First-principles data

Formula, System, Functional, Remark, "Transition-state energy relative to that on the clean surface, both referenced to the gas phase [eV]"
surface reaction SiH(CH3)3_ads → SiH(CH3)2_ads + CH3_ads on Ru(0001) with an O precoverage of 9.8 × 10¹⁴ atoms/cm², surface cell area 1.02 nm², r2SCAN+rVV10//rev-vdW-DF2, "the same calculation in rev-vdW-DF2 missed its lab check on clean surfaces' barriers; the barrier may be too high, as the path starts above the reactants' lowest state; the layer rearranges into a higher form than its reference, and a lower one may exist; DFT didn't follow the whole path; the clean surface's value is doubtful", -0.09